Simulation summary

formula, symmetry, theory, result
MgTiB4, P6/mmm, LDA, C33 364.9 GPa; C44 88.97 GPa
Cs₂HF, R3̄m, GGA-PBEsol, C33 25.75 GPa; C44 12.11 GPa; Poisson's ratio νH in the Hill approximation 0.267; polycrystalline longitudinal sound velocity 2.616 km s⁻¹; transverse elastic wave velocity in the polycrystal 1.476 km s⁻¹; θD from elastic constants 160.4 K
Pt₃Te₂, I4/mmm, PBE+D3(BJ), C33 79.62 GPa; C44 3.53 GPa
Cu₂InGaO₄, P3̄m1, GGA-PBEsol, C33 423.9 GPa; C44 21.85 GPa
In₂AlAs₂Sb, P3m1, PBE+D3(BJ), C33 103.0 GPa; C44 21.19 GPa; Poisson's ratio νH in the Hill approximation 0.302; calculated Vickers hardness (empirical relation) 3.632 GPa
TiSnSe₄, P3̄m1, LDA, C33 40.06 GPa; C44 10.22 GPa; Poisson's ratio νH in the Hill approximation 0.269
GeSb₂SeTe₃, R3m, LDA, C33 51.07 GPa; C44 34.39 GPa; Poisson's ratio νH in the Hill approximation 0.237
Ge₅Si₇, P3m1, GGA-PBEsol, C33 193.9 GPa; C44 44.53 GPa; Poisson's ratio νH in the Hill approximation 0.224; calculated Vickers hardness (empirical relation) 8.559 GPa